ordered CdSe0.25Te0.75(010) [Cm, No. 8], 4.6 Å film; HSE06@PBE; ionization energy 6.12 eV
aluminium monoxycarbide (Al2CO) [P-6m2, No. 187], (11-20)-oriented surface, 5.2 Å film; r2SCAN+rVV10; ionization energy 5.02 eV
CdI2-type tin(IV) selenide, 2D form, 2 layers; PBE+D3; ionization energy 6.06 eV
ordered Sn0.25Si0.75(11-20) [P3m1, No. 156], 4.1 Å film, hydrogen-capped; LDA; ionization energy 5.61 eV